Computed values

Formula, Space group, System, Theory, Remark, Result
monoclinic HfO2, P21/c, "interstitial Au, net spin 0 μB at charge +3 and 1 μB at charge +2", DFT (r2SCAN), "one charge is never the lowest (negative U); the host also self-traps holes; such barriers missed their lab check, and real ones can be far lower", "classical hole capture barrier at charge +2 from the configuration coordinate diagram 0.02 eV; Eb (Marcus), hole capture, q = +2 0.01 eV"
monoclinic ZrO2, P21/c, "Si on Zr's site, net spin 1 μB at charge +1 and 0 μB at charge 0, in a metastable form at charge +1", DFT (r2SCAN), "such barriers missed their lab check, and real ones can be far lower", "classical e⁻ capture barrier (CCD curve crossing, q_initial = +1) 1.13 eV"
α-quartz silicon dioxide, P3221, "Al-on-Si substitution, total magnetization (μB): 2 for q = +1, 1 for q = 0", HISS, "from an extrapolated curve; such barriers missed their lab check, and real ones can be far lower", "classical hole capture barrier at charge 0 from the configuration coordinate diagram 0.08 eV; Eb (Marcus), hole capture, q = 0 0.10 eV"
beta-Si3N4, P63/m, "Re on Si's site, net spin 1 μB at charge +2 and 2 μB at charge +1", HISS, "such barriers missed their lab check, and real ones can be far lower", "classical hole capture barrier at charge +1 from the configuration coordinate diagram 0.01 eV; Eb (Marcus), hole capture, q = +1 0.01 eV"
diamond cubic silicon, Fd-3m, "Au at an interstitial site, spin-polarized, total moment 1 μB at charge state 0 and 0 μB at charge state -1, not the lowest-energy structure but a metastable one at charge state -1", HISS, "one charge is never the lowest (negative U); such barriers missed their lab check, and real ones can be far lower", "classical e⁻ capture barrier (CCD curve crossing, q_initial = 0) 0.00 eV; Marcus barrier height for electron trapping at the defect with charge 0 0.00 eV"
ZB indium(III) phosphide, -, "Li-on-In substitution, total magnetization (μB): 1 for q = -1, 0 for q = -2", HISS, "such barriers missed their lab check, and real ones can be far lower", "classical e⁻ capture barrier (CCD curve crossing, q_initial = -1) 0.20 eV"
IGZO, P2/m, "Se-on-O substitution, cation-ordered structure, O site coordinated by 1 Ga + 3 In, average distance 2.15 Å, total magnetic moment 1 μB for q = +1 and 0 μB for q = 0, metastable configuration for q = +1", DFT (r2SCAN), "one charge is never the lowest (negative U); such barriers missed their lab check, and real ones can be far lower", "classical e⁻ capture barrier (CCD curve crossing, q_initial = +1) 0.27 eV"
4H-silicon carbide, -, "N at an interstitial site, spin-polarized, total moment 1 μB at charge state 0 and 0 μB at charge state -1, not the lowest-energy structure but a metastable one at charge state -1", hybrid DFT (HSE06), "from an extrapolated curve; such barriers missed their lab check, and real ones can be far lower", classical hole capture barrier at charge -1 from the configuration coordinate diagram 0.78 eV
α-gallium(III) nitride, -, "pair made of a Sc-on-Ga substitution and a Ga vacancy defect, total magnetization (μB): 2 for q = +1, 3 for q = 0", HISS, "may be a broken-symmetry spin state; the spin is unsure; the pair isn't bound at some charges; such barriers missed their lab check, and real ones can be far lower", "classical hole capture barrier at charge 0 from the configuration coordinate diagram 0.07 eV; Eb (Marcus), hole capture, q = 0 0.08 eV"
monoclinic gallia, -, "Li-on-Ga substitution, 4-fold O-coordinated Ga site, mean distance 1.84 Å, total magnetic moment 1 μB for q = -1 and 0 μB for q = -2, metastable configuration for q = -2", HISS, "such barriers missed their lab check, and real ones can be far lower", "classical e⁻ capture barrier (CCD curve crossing, q_initial = -1) 0.33 eV; Marcus barrier height for electron trapping at the defect with charge -1 0.34 eV"